Computed values

[r2SCAN meta-GGA] MgY2SiO6 (I4/m): atomic volume = 10 Å³/atom
[N12] Ba2SeTe (P4/mmm): atomic volume = 39 Å³/atom
[HSE06 hybrid DFT] AgSr2LiO4 (P4/mmm), -3% uniaxial strain along [001]: atomic volume = 13 Å³/atom
[r²SCAN+SOC] Cd3MgBa2Ge4 (C222): atomic volume = 25 Å³/atom